(001) monoclinic Ni3Sn4 surface (C2/m, No. 12), terminated by Ni over Sn by r2SCAN meta-GGA => isotropic part of the surface stress tensor (positive for tension) 1.0 N/m